Calculated properties

LDA predicts that AlInO2Cl2 (Pmm2) has a frequency of the lowest Γ-point optical mode (negative values denote imaginary frequencies) of 70.86 cm^-1.